At the r2SCAN+rVV10 level, PbBi₈Ge₇Se₂₀ in P3m1 shows a total magnetic moment per atom of 0.00 μB per atom.
According to rev-vdW-DF2, α-Al₂O₃ has a formation enthalpy of -3.22 eV per atom. Experimentally, it has a formation enthalpy of -1669.8 kJ/mol (α, 298 K).
At the the study of a defect in HSE06 (with r2SCAN+rVV10's lattice and size correction) level, the Rh_Cd defect in CdZn₄Te₄Se in Imm2 shows a HSE06 defect acceptor level above the VBM of 1.20 eV and a HSE06 ionization energy of the deepest defect level, measured from the nearer band edge of 0.84 eV.
According to r2SCAN, Zr₅Ge₃ in P6₃/mcm has a formation enthalpy of -0.88 eV per atom.
At the DD-r2SCANH with spin-orbit coupling level, YSbSe₃ in P2₁/m shows a calculated E_gap of 1.47 eV.
According to PBEsol, the (001) surface of Nb5Cu in P4/mmm has a surface energy of 2.29 J m-2.
According to r2SCAN, the neutral V_Co defect in Nd₂Fe₄Co₁₃ in R3m (remark: 4f moments left out) has a total magnetic moment change ΔM upon vacancy formation of -1.45 Bohr magnetons.
According to r2SCAN, Cu₂Au₆Ga in P4₂/mnm has a formation enthalpy of -0.07 eV per atom.